DFT results

- HfO2 (hafnium dioxide) [Pca21, orthorhombic], pair made of a Ta-on-Hf substitution and a Si-on-Hf substitution, charge -2, spin 1/2, about C1 symmetry, nucleus: Hf with 7 O at 2.03 to 2.25 Å, 3.48 Å from the atom with the most spin: DD-PBE0 on HSE06 geometries (remark: the electron may be partly the host's own) ∫(ρ↑ − ρ↓) dV over the atom's Voronoi cell 0.002 electrons